At the MACE-MPA-0 (machine-learned potential) level, the neutral point defect Va_Cl (5-fold site) in Cl8Li6Mg Suzuki phase (30-atom cell, chemical potentials of the pure elements) shows a formation energy of 3.27 eV.
According to PBEsol+D3, the neutral point defect Va_Te (site 1 of 6) in a sheet of Bi3SbTe6 (20-atom cell, chemical potentials of the pure elements) (remark: doubtful: it includes the strain energy of another functional's geometry) has a formation energy of 1.41 eV.
At the r²SCAN level, a neutral N vacancy (next to 1 Si) in Zr3Si3N8 [R3] (28-atom cell, from the pure elements) shows a formation energy of 3.47 eV.
At the PET-OMat-S (machine-learned potential) level, the neutral point defect H_i in tetragonal CuLaOS [P4/nmm] (32-atom cell, chemical potentials of the pure elements) shows a formation energy of 1.43 eV.
According to LDA, the neutral point defect O_i in trigonal S3Se3Sn2Ti [P3m1] (36-atom cell, chemical potentials of the pure elements) (remark: doubtful: it includes the strain energy of another functional's geometry) has a formation energy of -0.88 eV.
At the PBEsol level, the neutral point defect Va_Zr in trigonal CHf2N2Zr [P3m1] (24-atom cell, chemical potentials of the pure elements) shows a formation energy of 5.05 eV.
At the SCAN level, a neutral Se vacancy in a sheet of CdSbSe3 (30-atom cell, from the pure elements) (remark: doubtful: it includes the strain energy of another functional's geometry) shows a formation energy of -0.13 eV.
At the PBEsol level, the neutral point defect Va_N (site 1 of 4) in orthorhombic N3Sc2Y [Pmmm] (24-atom cell, chemical potentials of the pure elements) shows a formation energy of 3.44 eV.
According to PET-MAD-S 1.6 (machine-learned potential), the neutral point defect Va_Hf (next to 2 C and 4 N) in orthorhombic CHf4N3 [Cmmm] (32-atom cell, chemical potentials of the pure elements) has a formation energy of 3.49 eV.
At the LDA level, a neutral C vacancy (site 2 of 2) in Ti6AlSiC4 [P-6m2] (48-atom cell, from the pure elements) (remark: doubtful: it includes the strain energy of another functional's geometry) shows a formation energy of 2.52 eV.
According to r2SCAN+D4, the neutral point defect H_i in monoclinic In4STe5 [Cm] (30-atom cell, chemical potentials of the pure elements) (remark: doubtful: it includes the strain energy of another functional's geometry) has a formation energy of 0.50 eV.
According to vdW-DF-C09, the neutral point defect Va_Zr (site 3 of 3) in triclinic HfO8Zr3 [P1] (36-atom cell, chemical potentials of the pure elements) (remark: doubtful: it includes the strain energy of another functional's geometry) has a formation energy of 16.80 eV.
At the PBEsol level, a neutral Si vacancy (7-fold site) in TiNiSi4 [R-3m] (24-atom cell, from the pure elements) shows a formation energy of 1.80 eV.
According to MACE-MPA-0 (machine-learned potential), the neutral point defect Va_Ga (site 1 of 2) in monoclinic Al3Ga2P5 [Cm] (30-atom cell, chemical potentials of the pure elements) has a formation energy of 2.84 eV.
According to MACE-MPA-0+D3(BJ) (machine-learned potential), a neutral Br-on-Cl antisite (site 2 of 2) in a sheet of Zr4N4Cl3Br (36-atom cell, from the pure elements) has a formation energy of 0.33 eV.
At the SevenNet-l3i5 (machine-learned potential) level, the neutral point defect H_i in cubic F6K2Si [Fm-3m] (36-atom cell, chemical potentials of the pure elements) shows a formation energy of 2.59 eV.
According to PET-OMAD-S (machine-learned potential), a neutral N interstitial in Ta5NbN6 [Cm] (24-atom cell, from the pure elements) has a formation energy of 0.95 eV.
According to PBEsol, the neutral point defect La_i in hexagonal LaNaNi4Si2 [P-6m2] (32-atom cell, chemical potentials of the pure elements) has a formation energy of -1.96 eV.
According to PBE+D3(BJ), the neutral point defect Va_W (next to 1 S and 5 Se) in monoclinic SSeW [Cm] (24-atom cell, chemical potentials of the pure elements) has a formation energy of 4.78 eV.
According to r²SCAN, a neutral O vacancy in MgCr2O4 [I41/amd] (28-atom cell, from the pure elements) has a formation energy of 5.72 eV.
At the r²SCAN level, the neutral point defect Va_As in rhombohedral AsSe3Tl3 [R3m] (28-atom cell, chemical potentials of the pure elements) shows a formation energy of 1.85 eV.
According to MACE-MPA-0 (machine-learned potential), a neutral H interstitial in NbMoN2 [P63/mmc] (32-atom cell, from the pure elements) has a formation energy of 1.32 eV.
At the SevenNet-l3i5 (machine-learned potential) level, the neutral point defect O_i in orthorhombic C2Ru [Pmmn] (ruthenium-rich, 24 atoms/cell) shows a formation energy of 0.98 eV.
According to PBE+D3, the neutral point defect Va_In (site 3 of 5) in monoclinic Al3In5N8 [Cm] (32-atom cell, chemical potentials of the pure elements) (remark: doubtful: it includes the strain energy of another functional's geometry) has a formation energy of 5.93 eV.